Calculated properties

* amorphous AlOF (a-AlOF), reaction AlCl* + F* + HCl(g) → AlCl2* + HF(g) at a top Al atom (originally bonded to 4 F and 2 O), in a rebuilt form of the surface, 1.39 nm² cell: HSE06-D3(BJ)//r2SCAN+rVV10 (remark: not checked against measurements; a state may be metastable; one site of one small amorphous model) ligand uptake energy (negative = exothermic) 0.29 eV